DFT results

r2SCAN run on KLiS [F-43m] finished: calculated bandgap energy = 3.33 eV